Computed values

Pb2SSe (Pmn21)
functional: DFT-r2SCAN
remark: doubtful: it includes the strain energy of another functional's geometry
heat of formation: -0.7 eV/atom

Sn₂CO₆ (C222, #21)
functional: DFT-PBE
maximum first-shell C–neighbour separation r_max: 1.396 Å

NbTaCN (P3m1, #156), biaxial ε∥ = -1.2%, (0001) plane
functional: DFT-PBEsol
a-axis lattice constant: 2.973 Å
c lattice constant: 5.484 Å
density ρ: 11.86 g cm⁻³
mean nearest-neighbor separation: 2.187 Å
distance from niobium to the closest atom in its first coordination shell: 2.180 Å
maximum first-shell Nb–neighbour separation r_max: 2.219 Å

TaLi₅Se₅ (C2/m, #12)
functional: MACE-MPA-0 (machine-learned potential)
compression modulus: 33 GPa

AlGa₃P₄ (P3m1, #156), in the unit cell of Ga₃AlAs₄
functional: MACE-MPA-0 (machine-learned potential)
lowest q = 0 optical phonon frequency ν_opt (minus sign if imaginary): 65.79 cm^-1

GeSb2S4 (R3m)
functional: DFT (LDA)
heat of formation: -0.3 eV/atom

cubic CdKF₃
functional: DFT-PBE
remark: doubtful
mh* (harmonic average over directions): 1.075 m0

ScFeLa₂O₆ (R3̄, #148)
functional: DFT-PBE
remark: doubtful: the run may have ended in a false, metastable or unconverged electronic or spin state
mean density of states in a window of roughly ±0.2 eV centred on EF: 0.549 states/eV per atom
electron spin polarization in an energy window around EF: -100 %
highest spin magnetic moment among all atomic sites: 0.925 μ_B